According to r2SCAN+rVV10, a surface Ga atom (bonded to 3 N, and to F of the adsorbate; 0.1 Å below the adsorbate-free surface's top heavy atom) beside intact adsorbed BF3 on clean GaN(10-10) surface (coverage = 1.01/nm2) (remark: partly dissociated, with a bond stretched by over 18%) has a distance from Ga to its nearest bonded N neighbour of 1.84 Å, a longest Ga–N bond length of 1.94 Å and a d(Ga–F_ads) of 1.97 Å.